Q: What does PET-OMat-S (machine-learned potential) give for ordered YP<sub>0.2</sub>As<sub>0.8</sub> [Immm] ((001)-plane biaxial strain: +2.4%)?
A: The mean atomic volume is 25 Å³ per atom.

Q: What does r2SCAN give for Nb<sub>4</sub>CrCN<sub>4</sub> [I4mm] (remark: doubtful: it includes the strain energy of another functional's geometry)?
A: The formation enthalpy is -1.0 eV/atom.

Q: What does r2SCAN+rVV10 give for ReSn3S2Se6 [P3m1, no. 156] (remark: doubtful: the average over energy may be far from the value at the Fermi level itself, and can even change the other way)?
A: The near-Fermi-level density of states (DOS, window half-width ≈ 0.4 eV) is 0.276 states/eV per atom.

Q: What does r2SCAN give for Ti<sub>3</sub>Ag<sub>3</sub>Ni<sub>2</sub> intermetallic [R-3m]?
A: The near-Fermi-level density of states (DOS, window half-width ≈ 0.2 eV) is 1.037 states/eV per atom.

Task: estimate the rev-vdW-DF2 result for WReSeTe<sub>3</sub> [P3m1].
Answer: near-Fermi-level density of states (DOS, window half-width ≈ 0.4 eV) 0.567 states/eV per atom

Q: What does r2SCAN+rVV10 give for C<sub>2</sub>H<sub>2</sub>Cl<sub>4</sub> [P2<sub>1</sub>/c]?
A: The a-axis lattice constant is 6.312 angstrom, the lattice constant b is 6.132 angstrom, the lattice constant c is 7.262 angstrom, the crystallographic density D<sub>x</sub> is 2.058 g/cm3, the avg. NN distance r<sub>NN</sub> is 1.434 angstrom and the β (conventional cell) is 105.5 °.

Task: estimate the TASK result for LuSF [R-3m] (+3.38% shear strain between [0001] and [11-20]).
Answer: direction-averaged hole mass m<sub>h</sub> (harmonic mean) 0.627 mₑ

Task: estimate the r2SCAN+D3(BJ) result for TaW<sub>3</sub>SSe<sub>7</sub> [P3m1] (-1% [11-20] uniaxial strain).
Answer: ⟨ε<sub>⊥</sub>⟩ 0.188 %

Q: What does SOGGA give for LaY<sub>2</sub>Co<sub>2</sub>B<sub>2</sub>O<sub>3</sub> [I4/mmm]?
A: The formation enthalpy is -1.9 eV/atom.

Task: estimate the r2SCAN+rVV10 result for Ni3Ge [P63/mmc].
Answer: near-Fermi-level density of states (DOS, window half-width ≈ 0.2 eV) 0.642 states/eV per atom

Q: What does HSE06 give for MgScAlTe<sub>4</sub> (magnesium scandium aluminum telluride) [I-4] (-0.5% [110] uniaxial strain)?
A: The mean atomic volume is 35 Å³ per atom.

Q: What does r2SCAN+D3(BJ) give for In<sub>2</sub>Se<sub>5</sub> (indium selenide) [Cc] (-2% [100] uniaxial strain)?
A: The mean atomic volume is 28 Å³ per atom.